Calculated properties

Task: estimate the r2SCAN result for a pair made of a H interstitial and a Hf-on-Y substitution in bixbyite yttrium sesquioxide (charge state 0, C1 symmetry).
Answer: mean H–Y distance (defect H to 4 Y neighbours) 2.315 angstrom and net μ_spin 0 μB